First-principles data

(11-20) NiRuSi4 surface in R-3m, rhombohedral, 3.9 Å film by PBE -> work function 4.63 eV